First-principles data

(100) face of MgO with no adsorbed species, one impact of a neutral 50 eV Ar atom, incident along the normal, aimed at a point 0.1 Å from the middle of the widest gap between the top atoms, on a line that passes 1.40 Å from O at the top and 1.45 Å from Mg at the top, slab at 0 K by r2SCAN molecular dynamics (remark: not checked against measurements; one trajectory, not a mean) => relaxed depth of the Ar that stays (below the host's highest atom, negative above it) -0.4 Å, distance from the Ar that stays to the nearest Mg atom (after relaxing) 2.39 Å, number of the slab's bonds left broken (between the atoms that remain, after relaxing) 6, number of new bonds in the slab (between the atoms that remain, after relaxing) 0.00